At the r²SCAN+rVV10 level, the band of the bend of OH bonded to Si (mixed with the Si-O stretch of OH bonded to Si; motion of the slab's own bonds; the higher in wavenumber of 2 such; one mode per cell) at the reacting site after the step O-H* + HfCl4 → O-HfCl3* + HCl on amorphous SiO2 with 4.1 OH per nm² (1.5 nm² cell) (remark: such values missed their lab check in r2SCAN+rVV10; one small patch, and a learned potential made the glass; the product may have lower forms) shows a harmonic wavenumber of 986 cm-1.
According to rev-vdW-DF2, the band of the symmetric Mo-O stretch of O bonded to Hf and Mo (one mode per cell) at the reacting site after the step O-H* + O-MoO2Cl* → (O)2MoO2* + HCl (earlier: MoO2Cl2 binds at O-H and loses Cl as HCl) on hydroxyl-terminated monoclinic HfO2(-111) with 2.3 terminal and 2.3 bridged OH per nm² (in-plane cell area of 1.3 nm²) (remark: such values missed their lab check in r2SCAN+rVV10; other bonds also changed, which the equation doesn't show; the product may have lower forms) has a harmonic wavenumber of 813 cm-1.
At the PBEsol level, the band of the N-H stretch of hydrogen-bonded NH bonded to two Si (the lower in wavenumber of 2 such; one mode per cell) at the reacting site after the step N-H* + SiHCl3 → N-SiHCl2* + HCl on β-Si3N4(0001) with 6.0 NH2 and 6.0 NH per nm² (1.5 nm² cell) (remark: such values missed their lab check in r2SCAN+rVV10; the product may have lower forms) shows a harmonic wavenumber of 2958 cm-1.
At the rev-vdW-DF2 level, the band of the C-C stretch of CH bonded to two C and Pt (mixed with the scissor of CH2 bonded to C and Ir; the lower in wavenumber of 2 such; one mode per cell) at the reacting site after the step Pt(MeCp)Me3 → C9H15Pt* + H* (Pt(MeCp)Me3 dissociates at a C-H bond of the ring's methyl) on Ir(111) with fcc-site O at one-quarter-monolayer coverage in a (2×2) arrangement (in-plane cell area of 1.0 nm²) (remark: such values missed their lab check in r2SCAN+rVV10; the product may have lower forms) shows a harmonic wavenumber of 1383 cm-1.
At the PBEsol level, the band of the C-N stretch of NH bonded to C and two Mo (mixed with the bend of CH bonded to two C and two Mo; one mode per cell) at the reacting site after the step aniline → NHPh* + H* (aniline dissociates at a bond to H) on pristine Mo(110) slab (in-plane cell area of 1.1 nm²) (remark: such values missed their lab check in r2SCAN+rVV10; the product may have lower forms) shows a harmonic wavenumber of 1182 cm-1.
According to HSE06 at r²SCAN's lattice, a defect pair of the Ge vacancy and the H interstitial in alpha-quartz GeO2 in P3_121 (charge -1, C1 symmetry, local vibrational mode: the 3rd highest of 5, mostly of atoms other than the defect's H and O, in a phonon gap) (remark: its lab check passed, but had no case like this) has a harmonic wavenumber (72-site cell, one k-point) of 810 cm-1.
At the HSE06 at r²SCAN's lattice level, a defect pair of interstitial C and interstitial C in cubic diamond (C) (charge -1, C1 symmetry, local vibrational mode: the highest of 9 found about its light atoms, mainly a stretch of C-C) shows a harmonic wavenumber of 2025 cm-1.
At the PBEsol level, the band of the rock of CH3 bonded to Al (mixed with the antisymmetric Al-O stretch of O bonded to three Al; bend of OH bonded to two Al; the highest in wavenumber of 3 such; one mode per cell) at the reacting site after the step O-SiMe3* + Al2Me6 → O-Al2Me5* + SiMe4 (earlier: SiMe3(NMe2) binds at O-H and loses NMe2 as HNMe2) on hydroxylated α-Al2O3(0001), with 15.3 bridging OH per nm² (1.4 nm² cell) (remark: such values missed their lab check in r2SCAN+rVV10; the product may have lower forms) shows a harmonic wavenumber of 794 cm-1.